First-principles data

formula  space group  case  functional  remark  principal ⁹¹Zr hyperfine value (smallest in size) [MHz]  principal ⁹¹Zr hyperfine value (middle in size) [MHz]  principal ⁹¹Zr hyperfine value (largest in size) [MHz]
HfZrO4  Pc  S on O's site, polar orthorhombic phase, Hf and Zr in alternate (001) planes, charge -1, spin 1/2, on the O site with 1 Hf and 2 Zr at a mean 2.11 Å, about C1 symmetry, nucleus: Zr with 6 O at 2.10 to 2.38 Å and 1 S at 2.37 Å, with the most spin  HSE  hardly checked against measurements for such a metal; much of the isotropic part may be the PAW potential's error; the isotropic part is numerically unsure by about 3 MHz; the orbital term is left out, and may be large; the isotropic part lacks core polarization  48.6  65.2  90.7
monoclinic O2Zr  -  N at the O position complexed with Ga at the Zr position (NO–GaZr), charge +3, spin 1/2, on the O site with 3 Zr at a mean 2.09 Å, about C1 symmetry, nucleus: Zr with 7 O at 2.07 to 2.31 Å, 3.26 Å from the atom with the most spin  HSE  the isotropic part is numerically unsure by about 3 MHz; the isotropic part lacks core polarization  -14.0  -14.4  -23.9